Calculated properties

According to G₀W₀@r2SCAN + r2SCAN relaxation energies, the Zn interstitial in MgAl2O4 spinel [No. 227] (remark: a lower state may be missing; a charge may not be stable; the host's gap may be too narrow; not converged with the cell's size; not checked against measurements) has a transition level above valence band (0/-2) of 7.93 eV. At the HSE06 level, a N–As defect pair (N(i)–As(Si)) in diamond cubic Si [No. 227] (spin state with total moment 1 μB for defect charge +1 and 0 μB for defect charge 0) (remark: one charge is never the lowest (negative U)) shows a transition level above valence band (+1/0) of 0.09 eV and a transition level below conduction band (+1/0) of 1.05 eV. According to DD-r2SCAN, a Cr dopant on a Ti site in rutile (TiO2) (spin state with total moment 1 μB for defect charge +1 and 2 μB for defect charge 0) (remark: depends on the cell's size) has a transition level above valence band (+1/0) of 0.79 eV and a transition level below conduction band (+1/0) of 2.68 eV. At the DD-RSH-CAM level, the Pt interstitial in zircon (ZrSiO4) (remark: a lower state may be missing; spin-orbit coupling matters here, and is left out; less sure for a partly filled d or f shell; a charge may not be stable; this method missed its lab check) shows a transition level above valence band (+4/+3) of 2.41 eV, a transition level below conduction band (+4/+3) of 5.59 eV, a transition level above valence band (+3/+2) of 2.55 eV, a transition level below conduction band (+3/+2) of 5.45 eV, a transition level above valence band (+2/+1) of 3.98 eV and a transition level below conduction band (+2/+1) of 4.01 eV. At the r2SCAN with HSE06 band edges level, the O interstitial in cubic InAl3As4 [No. 215] (ordered phase of the alloy) (remark: a lower state may be missing) shows a transition level above valence band (0/-2) of 0.91 eV and a transition level below conduction band (0/-2) of 1.24 eV. According to r2SCAN+rVV10 with HSE06 band edges + a polaron self-interaction correction, interstitial F in Mg3CdTe4 [P-43m] (an ordered alloy) (remark: a lower state may be missing; spin-orbit coupling matters here, and is left out; a charge may not be stable; the host's gap may be too narrow) has a transition level above valence band (+1/0) of 0.41 eV, a transition level below conduction band (+1/0) of 2.35 eV, a transition level above valence band (0/-1) of 0.50 eV and a transition level below conduction band (0/-1) of 2.25 eV. At the r²SCAN level, a Ga–B defect pair (Ga(Si)–B(C)) in 4H-SiC (most stable configuration of each charge state) (remark: the pair may not be bound; not checked against measurements) shows a transition level above valence band (-1/-2) of 1.59 eV, a pressure coefficient of the transition level's height above the valence band (-1/-2) of 4 meV/GPa and a pressure coefficient of the transition level's depth below the conduction band (-1/-2) of -2 meV/GPa. At the HSE06 level, a Ru dopant on a Zr site in rhombohedral Pb2ZrTiO6 [No. 160] (remark: less sure for a partly filled d or f shell; a charge may not be stable; the host's gap is unsure) shows a transition level above valence band (+3/+2) of 0.25 eV, a transition level below conduction band (+3/+2) of 3.67 eV, a transition level above valence band (+2/+1) of 0.35 eV and a transition level below conduction band (+2/+1) of 3.57 eV. At the HSE06 level, interstitial Mo in 2H-WS2 [P63/mmc] (remark: a lower state may be missing; less sure for a partly filled d or f shell; a charge may not be stable; this method missed its lab check) shows a transition level above valence band (0/-1) of 1.37 eV and a transition level below conduction band (0/-1) of 0.22 eV. At the HISS level, an As dopant on an Al site in corundum (Al2O3) (spin state with total moment 0 μB for defect charge 0 and 1 μB for defect charge -1) (remark: this method missed its lab check) shows a transition level above valence band (0/-1) of 6.57 eV and a transition level below conduction band (0/-1) of 2.88 eV. According to HSE06, the Ni interstitial in bixbyite Sc2O3 (remark: a lower state may be missing; less sure for a partly filled d or f shell; a charge may not be stable; the carriers may be the host's own; the host's gap may be too narrow; this method missed its lab check) has a transition level above valence band (+4/+3) of 0.23 eV and a transition level below conduction band (+4/+3) of 5.49 eV. According to HSE06, Pt on Al's site in GaAlSb2 [P-4m2] (an ordered alloy) (remark: spin-orbit coupling matters here, and is left out; a charge may not be stable; less sure for a partly filled d or f shell) has a transition level above valence band (+1/0) of 0.22 eV, a transition level below conduction band (+1/0) of 0.88 eV, a transition level above valence band (0/-1) of 0.45 eV, a transition level below conduction band (0/-1) of 0.65 eV, a transition level above valence band (-1/-2) of 0.94 eV and a transition level below conduction band (-1/-2) of 0.15 eV.